Computed values

optB88-vdW gives AgAl2O3Br (space group Cm, #8) a mean electron effective mass of 0.31 m_e.

GLLB-SC gives BaSn3Te4 (space group Cmmm) (remark: doubtful) a mean electron effective mass of 0.14 m_e.

LDA predicts that SnGe3Se2STe (space group Pm, #6) has a mean electron effective mass of 0.63 m_e.

rev-vdW-DF2 gives Ga2IClBr4 (space group P1, #1) a mean electron effective mass of 0.94 m_e.

HLE17 gives TaPtIn (space group F-43m, #216) a mean electron effective mass of 0.09 m_e.

r2SCAN predicts that VSbO5 (space group P4/nmm) has a mean electron effective mass of 1.91 m_e.

r2SCAN predicts that NaAgCdGeSe4 (space group I-4, #82) has a mean electron effective mass of 0.16 m_e.

PBEsol gives ZrGe2C3 (space group Imm2, #44) a mean electron effective mass of 0.35 m_e.

HSE06 predicts that LiK2AgO2 (space group I4/mmm, #139) has a mean electron effective mass of 1.13 m_e.

r2SCAN gives CaMgS2 (space group P4/mmm, #123) a mean electron effective mass of 0.35 m_e.

r2SCAN gives YAgSe2 (space group P-421m, #113) a mean electron effective mass of 0.38 m_e.

WC gives Pb2Zn2S3Se (space group P3m1) a mean electron effective mass of 0.38 m_e.

TASK predicts that Cs2CdZnP2 (space group P-6m2, #187) has a mean electron effective mass of 0.14 m_e.

PBEsol gives In3GaAlP5 (space group Cm, #8) a mean electron effective mass of 0.09 m_e.

PBEsol gives BeCu2Br4 (space group I-42m, #121) a mean electron effective mass of 0.25 m_e.

PBEsol gives Li2ReBr6 (space group R-3, #148) (remark: not the ground state; doubtful) a mean electron effective mass of 1.55 m_e.

r2SCAN predicts that PbGe2S2Se (space group Cmc21, #36) has a mean electron effective mass of 0.23 m_e.

r2SCAN gives Li4BaAs2 (space group R-3m, #166) a mean electron effective mass of 0.44 m_e.

PBEsol predicts that Sr3CaSiGeO8 (space group C2) has a mean electron effective mass of 0.41 m_e.

r2SCAN gives Cs2Be2Br5Cl (space group Cm, #8) a mean electron effective mass of 0.36 m_e.

TASK gives CdAl4Sb4S (space group R3m, #160) a mean electron effective mass of 0.25 m_e.

r2SCAN+D4 gives Cd2MgZn3S2Se4 (space group P1, #1) a mean electron effective mass of 0.15 m_e.

r2SCAN predicts that RaAgSF (space group P4/nmm, #129) has a mean electron effective mass of 0.31 m_e.

PBEsol predicts that La2LuAlO6 (space group P21/c) (remark: doubtful: two programs disagree under PBEsol) has a mean electron effective mass of 2.61 m_e.

optB88-vdW predicts that La2SeSCl2 (space group Pmn21, #31) has a mean electron effective mass of 0.76 m_e.

r2SCAN+D4 gives AuAlS2 (space group P3m1) (remark: doubtful) a mean electron effective mass of 0.20 m_e.

SCAN+rVV10 predicts that Pb3CdS2Se2 (space group R3m, #160) (remark: doubtful) has a mean electron effective mass of 0.17 m_e.

PBEsol predicts that RbInAsH (space group P3m1, #156) has a mean electron effective mass of 0.08 m_e.

r2SCAN-L predicts that KAlC2O6 (space group R-3, #148) has a mean electron effective mass of 1.37 m_e.

r2SCAN predicts that Rb2MgSiO4 (space group I-42m, #121) has a mean electron effective mass of 0.42 m_e.

optB88-vdW gives Y4GaAs5 (space group Imm2, #44) a mean electron effective mass of 0.35 m_e.

r2SCAN gives CdMg2Se2Te (space group Cmc21) a mean electron effective mass of 0.19 m_e.